{"formula": "InGaZnO4 (amorphous, quench rate = 270 K/ps)", "case": "O atom (neighbours Ga at 1.84 Å (which has 4 O), In at 2.05 Å (4 O), In at 2.20 Å (6 O)), undefected host, quenched structure no. 2, broadening width 1 eV, energies corrected to reproduce the experimental peak in ZnO", "xc": "r²SCAN with half a core hole", "remark": "such values missed their lab check; a learned potential made the glass", "O K-edge onset energy (σ = 0.25 Mb) [eV]": 531.64, "center of gravity of the O K-edge absorption from 528 to 548 eV [eV]": 538.61, "O K-edge XANES peak energy (peak 1 of 3) [eV]": 535.0, "energy of the 2nd of 3 peaks in the O K-edge XANES [eV]": 539.1, "O K-edge absorption peak energy (3rd of 3 peaks) [eV]": 545.6}
{"formula": "a-InGaZnO (In:Ga:Zn = 4:1:1)", "case": "O atom (neighbours Zn at 1.97 Å (which has 4 O), Zn at 2.06 Å (4 O), In at 2.13 Å (6 O), In at 2.14 Å (6 O)), undefected host, quenched structure no. 3, broadening width 1 eV, energies corrected to reproduce the experimental peak in ZnO", "xc": "r²SCAN with a full core hole", "remark": "such values missed their lab check; a learned potential made the glass", "O K-edge onset energy (σ = 0.25 Mb) [eV]": 531.81, "center of gravity of the O K-edge absorption from 528 to 548 eV [eV]": 538.59, "O K-edge XANES peak energy (peak 1 of 4) [eV]": 533.8, "energy of the 2nd of 4 peaks in the O K-edge XANES [eV]": 536.9, "O K-edge absorption peak energy (3rd of 4 peaks) [eV]": 539.2, "photon energy of the 4th of 4 absorption maxima at the oxygen K edge [eV]": 546.2}
{"formula": "amorphous In-Ga oxide (In:Ga = 3:1)", "case": "O atom (neighbours In at 2.12 Å (which has 6 O), In at 2.17 Å (5 O), In at 2.26 Å (6 O), In at 2.27 Å (5 O); 2.76 Å from the defect) at an O vacancy (charge +2; the missing O was bonded to 2 In and 1 Ga; nearest metals In at 2.4 Å, In at 2.5 Å, Ga at 3.0 Å, In at 3.2 Å and Ga at 3.4 Å), 1 eV broadening, energy scale calibrated to ZnO's measured peak", "xc": "r²SCAN with a full core hole", "remark": "such values missed their lab check; a learned potential made the glass", "O K-edge onset energy (σ = 0.25 Mb) [eV]": 531.41, "center of gravity of the O K-edge absorption from 528 to 548 eV [eV]": 538.24, "O K-edge XANES peak energy (peak 1 of 2) [eV]": 533.0, "energy of the 2nd of 2 peaks in the O K-edge XANES [eV]": 539.5}
{"formula": "a-InGaZnO (In:Ga:Zn = 10:1:1)", "case": "O atom (neighbours In at 2.08 Å (which has 6 O), In at 2.12 Å (5 O), In at 2.17 Å (5 O)), undefected host, quenched structure no. 4, broadening width 1 eV, energies corrected to reproduce the experimental peak in ZnO", "xc": "r²SCAN with half a core hole", "remark": "such values missed their lab check; a learned potential made the glass", "O K-edge onset energy (σ = 0.25 Mb) [eV]": 530.70, "center of gravity of the O K-edge absorption from 528 to 548 eV [eV]": 538.43, "O K-edge XANES peak energy (peak 1 of 4) [eV]": 532.7, "energy of the 2nd of 4 peaks in the O K-edge XANES [eV]": 536.9, "O K-edge absorption peak energy (3rd of 4 peaks) [eV]": 540.1, "photon energy of the 4th of 4 absorption maxima at the oxygen K edge [eV]": 541.8}
{"formula": "a-InGaZnO (In:Ga:Zn = 1:2:1)", "case": "random O atom, defect-free", "xc": "r²SCAN with half a core hole", "remark": "such values missed their lab check; a learned potential made the glass", "onset energy E_onset of the O K absorption edge at 0.25 Mb (average of 32 site values, 1 eV broadening, calibrated against the measured ZnO peak) [eV]": 532.26, "minimum O K-edge absorption onset over 32 sites (cross-section threshold 0.25 Mb, 1 eV broadening, calibrated to the measured ZnO peak) [eV]": 530.89, "upper end of the range of oxygen K-edge onsets across 32 sites (defined at 0.25 Mb, 1 eV spectral broadening, energy axis calibrated with the measured ZnO peak) [eV]": 533.45, "1σ spread in the O K-edge onset energy across 32 sites [eV]": 0.61, "photon energy at which the O K-edge cross-section first reaches 0.25 Mb, averaged over the 3 sites bonded to 2 Ga and 1 Zn (1 eV broadening, calibrated to the measured ZnO peak) [eV]": 532.76, "photon energy at which the O K-edge cross-section first reaches 0.25 Mb, averaged over the 4 sites bonded to 2 In and 1 Ga (1 eV broadening, calibrated to the measured ZnO peak) [eV]": 531.61}
{"formula": "a-In-Zn-O (cation ratio In:Zn = 1:1)", "case": "O atom (neighbours Zn at 1.96 Å (which has 4 O), Zn at 2.02 Å (4 O), In at 2.26 Å (5 O), In at 2.27 Å (6 O); 2.52 Å from the defect) at an O vacancy (charge +2; the missing O was bonded to 2 In and 1 Zn; nearest metals In at 2.1 Å, Zn at 2.2 Å, In at 2.3 Å, Zn at 2.9 Å and In at 2.9 Å), broadening of 1 eV, energy axis shifted so the ZnO peak matches experiment", "xc": "r²SCAN with half a core hole", "remark": "such values missed their lab check; a learned potential made the glass", "O K-edge onset energy (σ = 0.25 Mb) [eV]": 531.44, "center of gravity of the O K-edge absorption from 528 to 548 eV [eV]": 538.22, "O K-edge XANES peak energy (peak 1 of 3) [eV]": 534.0, "energy of the 2nd of 3 peaks in the O K-edge XANES [eV]": 537.2, "O K-edge absorption peak energy (3rd of 3 peaks) [eV]": 544.9}
{"formula": "amorphous In2O3", "case": "O atom (neighbours In at 2.07 Å (which has 4 O), In at 2.13 Å (4 O), In at 2.26 Å (5 O), In at 2.29 Å (5 O); 3.95 Å from the defect) at an O vacancy (charge +2; the missing O was bonded to 4 In; nearest metals In at 2.2 Å, In at 2.3 Å, In at 2.3 Å, In at 2.7 Å and In at 3.6 Å), 1 eV broadening, energy scale calibrated to ZnO's measured peak", "xc": "LAK with a full core hole on r²SCAN geometries", "remark": "such values missed their lab check; a learned potential made the glass; includes a lasting rearrangement of the glass", "O K-edge onset energy (σ = 0.25 Mb) [eV]": 531.67, "center of gravity of the O K-edge absorption from 528 to 548 eV [eV]": 538.06, "O K-edge XANES peak energy (peak 1 of 2) [eV]": 533.1, "energy of the 2nd of 2 peaks in the O K-edge XANES [eV]": 538.2}
{"formula": "a-InGaZnO (In:Ga:Zn = 5:1:6)", "case": "O atom (of a hydroxyl; neighbours Zn at 2.05 Å (which has 4 O), In at 2.10 Å (6 O), In at 2.54 Å (6 O); H at 0.971 Å; 0.97 Å from the defect) at interstitial H (charge +1; as a hydroxyl; nearest metals Zn at 2.2 Å, Zn at 2.5 Å, In at 2.6 Å, In at 2.7 Å and Ga at 2.9 Å), broadening of 1 eV, energy axis shifted so the ZnO peak matches experiment", "xc": "r²SCAN with a full core hole", "remark": "such values missed their lab check; a learned potential made the glass", "O K-edge onset energy (σ = 0.25 Mb) [eV]": 533.37, "center of gravity of the O K-edge absorption from 528 to 548 eV [eV]": 539.01, "O K-edge XANES peak energy (peak 1 of 2) [eV]": 535.3, "energy of the 2nd of 2 peaks in the O K-edge XANES [eV]": 540.2}